First-principles data

Crystal  Symmetry  Theory  Result
tetragonal LaIr₂GaSi  P4/nmm  DFT (r2SCAN)  La 5d electron count per atom (filled states) 2.1; occupied La 5d band center relative to the Fermi level -3.17 eV; La 4f electron count per atom (filled states) 0.2; occupied La 4f band center relative to the Fermi level -2.19 eV; Ir 5d electron count per atom (filled states) 8.1; occupied Ir 5d band center relative to the Fermi level -3.15 eV
Ac2B4O9  P-1  DFT (r2SCAN)  O 2p electron count per atom (filled states) 4.8; centre of gravity of the occupied O 2p states with respect to the top of the valence band -2.69 eV